We ran HSE06 on a (100)-oriented Pd$_{5}$Au$_{2}$Te surface [#139] (6.1 Å film) (remark: doubtful: it includes the strain energy of another functional's geometry) and found that its surface energy γ is 1.1 J/m2.
When a (100)-oriented Ba$_{3}$AuAg$_{3}$ surface [#12] (11.2 Å film) is calculated with PBEsol, the surface energy γ is 0.5 J/m2.
We ran HSE06 on the (001) surface of Nb2Ni7 [C2/m] (5.9 Å film) (remark: doubtful: it includes the strain energy of another functional's geometry) and found that its surface energy γ is 2.5 J/m2.
We ran r²SCAN on a (100)-oriented scandium niobate surface [#12] (12.3 Å film) and found that its surface energy γ is 1.1 J/m2.